[r2SCAN+rVV10] V2ClF2Br3, nanosheet (remark: doubtful: the cell and its end members may not have kept one structure): energy of mixing from V2Cl3Br3 and V2F3Br3 as such sheets = -33.11 meV/atom